Computed values

LaGa4Al2 [Immm]; r2SCAN meta-GGA; density 5.51 g/cm³
YIrO5 [C2/c, #15]; r2SCAN meta-GGA; density 6.18 g/cm³
MnCo2Ni9 [P4/mmm, #123]; r2SCAN meta-GGA; density 8.95 g/cm³
PdPt6Ge [Fmmm, #69]; r2SCAN meta-GGA (remark: elastically unstable); density 18.4 g/cm³
Ti4SnTe8 [F-43m, #216]; r2SCAN+rVV10; density 5.94 g/cm³
MgIn14Bi [Amm2, #38]; r2SCAN meta-GGA; density 7.22 g/cm³
lithium nitride hydride (Li4NH) [I41/a, #88]; r2SCAN meta-GGA; density 1.24 g/cm³
Ba2La2MnW2O12 [R-3m, #166]; r2SCAN+U; density 7.49 g/cm³
Ti2TaPtN [P4/mmm, #123]; r2SCAN meta-GGA; density 11.5 g/cm³
LaCrO4F [C2/m, #12]; r2SCAN meta-GGA; density 3.78 g/cm³
SrAgCuSe2 [C2/m, #12]; r2SCAN meta-GGA (remark: elastically unstable); density 6.09 g/cm³
Cu3Au3Ga2 [R32, #155]; r2SCAN meta-GGA; density 12.8 g/cm³